DFT results

ordered Cs0.5Rb0.5NaZnS2 (No. 5) by LAK (remark: doubtful: it includes the strain energy of another functional's geometry) -> ΔH_mix relative to CsNaZnS2 (C2/c) and RbNaZnS2 (C2/c) 4.133 meV atom⁻¹